Computed values

- Zr4MgSn (I422, No. 97): rev-vdW-DF2 near-Fermi-level density of states (DOS, window half-width ≈ 0.2 eV) 1.056 states/eV per atom
- PdPtAgGa (I4/mmm), +2% biaxial strain in the (001) plane: DFT (r2SCAN) near-Fermi-level density of states (DOS, window half-width ≈ 0.2 eV) 0.289 states/eV per atom, strain energy E_s 5.649 meV atom⁻¹, average in-plane stress (tensile positive) 2.657 GPa
- WGe2 (I4/mmm, No. 139), +0.75% [100] uniaxial strain: DFT (PBEsol) near-Fermi-level density of states (DOS, window half-width ≈ 0.2 eV) 0.283 states/eV per atom, mean Fermi speed 4.553 10⁵ m/s, strain energy E_s 0.723 meV atom⁻¹, uniaxial tensile stress (negative in compression) 2.113 GPa
- SrCuNiP2 (I-4m2, No. 119): rMS-RPBEl near-Fermi-level density of states (DOS, window half-width ≈ 0.2 eV) 0.308 states/eV per atom
- Ti4ZnCoN2 (Amm2), +2.4% biaxial strain in the (010) plane, other dimensions held: HISS near-Fermi-level density of states (DOS, window half-width ≈ 0.2 eV) 0.355 states/eV per atom, strain energy E_s 19.51 meV atom⁻¹, average in-plane stress (tensile positive) 10.49 GPa
- Al4RhNi (I4/mmm), on the lattice of Mg4RhNi: HSE12s near-Fermi-level density of states (DOS, window half-width ≈ 0.2 eV) 0.373 states/eV per atom
- HfPt2 (I4/mmm, No. 139): DFT (PBEsol) near-Fermi-level density of states (DOS, window half-width ≈ 0.2 eV) 0.580 states/eV per atom, mean Fermi speed 4.131 10⁵ m/s, arithmetic mean of the Voigt and Reuss shear moduli 45.52 GPa, isotropic Young's modulus in the Voigt–Reuss–Hill (VRH) scheme 127.6 GPa, elastic tensor component C11 240.3 GPa, elastic tensor component C12 231.5 GPa
- CuNiSb (P4/nmm, No. 129): HSEsol near-Fermi-level density of states (DOS, window half-width ≈ 0.2 eV) 0.400 states/eV per atom
- Ti3Sn (Pm-3m, No. 221), +1% [111] uniaxial strain: hybrid DFT (HSE06) near-Fermi-level density of states (DOS, window half-width ≈ 0.2 eV) 0.844 states/eV per atom, strain energy E_s 1.388 meV atom⁻¹, uniaxial tensile stress (negative in compression) 2.395 GPa
- YMn2Si2 (I4/mmm): DFT (r2SCAN) near-Fermi-level density of states (DOS, window half-width ≈ 0.2 eV) 0.540 states/eV per atom, spin polarization near E_F -31.31 %, maximum local spin moment 2.466 μ_B; vs experiment: ordered moment 2.4 μB (for Mn)
- Pd2B (Pnnm, No. 58), uniaxial ε_[001] = +2%, ε_⊥ = 0: hybrid DFT (HSE06) near-Fermi-level density of states (DOS, window half-width ≈ 0.2 eV) 0.220 states/eV per atom, strain energy E_s 3.956 meV atom⁻¹, uniaxial tensile stress (negative in compression) 4.810 GPa
- ZrCo2P2 (P-3m1, No. 164), under 1.5 GPa: DFT (r2SCAN) near-Fermi-level density of states (DOS, window half-width ≈ 0.2 eV) 0.807 states/eV per atom
- La3Sb2Te (P-3m1, No. 164): hybrid DFT (HSE06) near-Fermi-level density of states (DOS, window half-width ≈ 0.2 eV) 0.304 states/eV per atom
- A15 Nb3Ge, -0.75% [110] uniaxial strain: DFT (r2SCAN) near-Fermi-level density of states (DOS, window half-width ≈ 0.2 eV) 1.226 states/eV per atom, strain energy E_s -1.762 meV atom⁻¹, uniaxial tensile stress (negative in compression) -0.282 GPa
- ZrMo3Ge2 (I4mm, No. 107), using the ZrTi3Ge2 cell parameters: MVS near-Fermi-level density of states (DOS, window half-width ≈ 0.2 eV) 0.890 states/eV per atom
- TiRh2Sn (I4/mmm, No. 139): MS1 near-Fermi-level density of states (DOS, window half-width ≈ 0.2 eV) 0.327 states/eV per atom, mean Fermi speed 2.662 10⁵ m/s
- MgPb3SnSe5 (R3m, No. 160), using the MgPb3SnS5 cell parameters: rev-vdW-DF2 near-Fermi-level density of states (DOS, window half-width ≈ 0.2 eV) 0.027 states/eV per atom
- Sc4HfAg (P4/mmm, No. 123): HISS near-Fermi-level density of states (DOS, window half-width ≈ 0.2 eV) 0.747 states/eV per atom
- Au2GeSSe2 (Imm2, No. 44): r2SCAN+SOC near-Fermi-level density of states (DOS, window half-width ≈ 0.2 eV) 0.373 states/eV per atom
- MgHfGa2 (P4/mmm, No. 123): LAK near-Fermi-level density of states (DOS, window half-width ≈ 0.2 eV) 0.309 states/eV per atom, mean Fermi speed 7.826 10⁵ m/s
- Mg3ScS4 (Cmmm, No. 65): hybrid DFT (HSE06) near-Fermi-level density of states (DOS, window half-width ≈ 0.2 eV) 0.238 states/eV per atom
- Mo3S2Se4 (P-3m1): r2SCAN+rVV10 near-Fermi-level density of states (DOS, window half-width ≈ 0.2 eV) 0.415 states/eV per atom
- L12 TiPd3 (Pm-3m), -1.5% uniaxial strain along [111]: DFT (PBEsol) (remark: doubtful: the average over energy may be far from the value at the Fermi level itself, and can even change the other way) near-Fermi-level density of states (DOS, window half-width ≈ 0.2 eV) 0.543 states/eV per atom, mean Fermi speed 2.118 10⁵ m/s
- NiCo3 (Pm-3m, No. 221), using the MoCo3 cell parameters: OFR2 near-Fermi-level density of states (DOS, window half-width ≈ 0.2 eV) 1.018 states/eV per atom, mean Fermi speed 3.230 10⁵ m/s, spin polarization near E_F -73.10 %, maximum local spin moment 1.794 μ_B
- Ni2Si (Fm-3m, No. 225), using the Ir2Si cell parameters: DFT-LDA near-Fermi-level density of states (DOS, window half-width ≈ 0.2 eV) 0.794 states/eV per atom, mean Fermi speed 4.056 10⁵ m/s, maximum local spin moment 0.000 μ_B
- Ni4Ag (R-3m, No. 166): DFT (r2SCAN) near-Fermi-level density of states (DOS, window half-width ≈ 0.2 eV) 1.109 states/eV per atom, spin polarization near E_F -73.51 %, arithmetic mean of the Voigt and Reuss shear moduli 72.59 GPa, isotropic Young's modulus in the Voigt–Reuss–Hill (VRH) scheme 191.8 GPa, elastic tensor component C11 315.0 GPa, elastic tensor component C12 137.7 GPa
- GePb5C2 (R3m, No. 160): DFT (PBEsol) near-Fermi-level density of states (DOS, window half-width ≈ 0.2 eV) 0.327 states/eV per atom
- rhombohedral Bi: hybrid DFT (HSE06) near-Fermi-level density of states (DOS, window half-width ≈ 0.2 eV) 0.045 states/eV per atom
- Hf3CN2 (Immm), on the lattice of Ti3CN2: DFT (r2SCAN) near-Fermi-level density of states (DOS, window half-width ≈ 0.2 eV) 0.208 states/eV per atom, Drude plasma energy ħω_p averaged over directions 8.365 eV, ρ × λ (directional average) 8.006 10⁻¹⁶ Ω m²
- LiBaTlSb2 (I-4m2, No. 119): DFT (PBEsol) near-Fermi-level density of states (DOS, window half-width ≈ 0.2 eV) 0.204 states/eV per atom, arithmetic mean of the Voigt and Reuss shear moduli 10.43 GPa, isotropic Young's modulus in the Voigt–Reuss–Hill (VRH) scheme 28.46 GPa, elastic tensor component C11 53.59 GPa, elastic tensor component C12 15.93 GPa, elastic tensor component C13 29.60 GPa
- La2HfN (Immm, No. 71): r2SCAN+D3(BJ) near-Fermi-level density of states (DOS, window half-width ≈ 0.2 eV) 0.748 states/eV per atom, mean Fermi speed 3.446 10⁵ m/s
- HfGaAl2 (I4/mmm, No. 139): AM05 near-Fermi-level density of states (DOS, window half-width ≈ 0.2 eV) 0.288 states/eV per atom, mean Fermi speed 7.219 10⁵ m/s